Ba4Tb8Rh12Ir11 in P2/m, (001) surface / r2SCAN / surface energy 0.49 J/m2
Be4BCl3F8 in Amm2, (100) surface / r2SCAN / surface energy 0.02 J/m2
orpiment (As2S3) in P21/c, (010) surface / r2SCAN+rVV10 / surface energy 0.17 J/m2
Lu2CuAl3 in R-3m, (01-12) facet / r2SCAN / surface energy 1.55 J/m2
Pd4Sn in I4/m, (231) facet / r2SCAN / surface energy 1.45 J/m2
Ti3SiO in Cmcm, (131) facet / r2SCAN / surface energy 1.94 J/m2
PtCuAu6 in Fm-3m, (111) facet / r2SCAN / surface energy 1.02 J/m2
Mg2SnSiP4 in Pc, (230) facet / r2SCAN+rVV10 (remark: may be polar) / surface energy 0.99 J/m2
TlLaCu6Al8O24 in Pm-3, (211) facet / r2SCAN (remark: may be polar) / surface energy 1.74 J/m2
Sr3B2N4 in Pm-3m, (211) facet / r2SCAN+rVV10 (remark: perhaps lowered by a distortion) / surface energy 1.18 J/m2
Zn23SiS24 in Cm, (110) surface / r2SCAN / surface energy 0.57 J/m2
Mg2TaBO6 in Pnma, (001) facet / r2SCAN / surface energy 1.28 J/m2
CsAgTe in Cmcm, (010) facet / r2SCAN+rVV10 / surface energy 0.30 J/m2
TiNb2O7 in P-1, (30-2) surface / r2SCAN / surface energy 0.85 J/m2
Be3TaN3 in P-6m2, (10-11) surface / r2SCAN (remark: may be polar) / surface energy 2.45 J/m2
cubic NiP2 in Pa-3, (110) surface, no spin / LDA / surface energy 1.86 J/m2